{"formula": "O vacancy near the SiO2/4H-SiC(11-20) interface", "case": "z = 1.7 Å into a-SiO2 (z = 0 at interface 2), bonding neighbors: 2 Si", "xc": "TASK", "remark": "one site in one model; the defect moves or rebonds away from this site; the same calculation in HSE06 missed its lab check", "defect level (+2/0) above E_V of 4H-SiC [eV]": 0.80}